Calculated properties

| Crystal | Method | Volume added by the dopant [Å³] | Energy left once the dopant is taken out [eV] | Volume change left once the dopant is taken out, in size [Å³] |
|---|---|---|---|---|
| Ga substituting for Si in atomic layer 1 (site 2, coordinated by 1 Ti, 2 Ge and 2 Si) in sample 2 of an amorphous Ti0.33(Si,Ge)0.67 contact on Si0.5Ge0.5 | r²SCAN | 1.93 | 9e-05 | 0.052 |
| Ga for Si in plane 2 (site 4, with 2 Ti and 4 Si as neighbours) at a contact of amorphous Ti0.50Si0.50 on Si, sample 9 | r²SCAN | -0.481 | 0.0011 | 0.038 |
| P substituting for Si in plane 3 (site 4, 4 Si neighbors) at the a-Ti0.50Si0.50/Si interface, wide sample 5 | r²SCAN | -2.78 | 0.0032 | 0.44 |
| arsenic dopant replacing silicon at site 4 of atomic plane 4 (coordinated by 4 Si) at the interface between silicon and amorphous Ti0.50Si0.50, sample 14 | r²SCAN | 3.57 | 0.00033 | 0.082 |
| P for Ge in plane 5 (site 3, with 3 Ge and 1 Si as neighbours) at a contact of amorphous Ti0.50(Si,Ge)0.50 on Si0.5Ge0.5, sample 9 | r²SCAN | 0.692 | 0.00047 | 0.84 |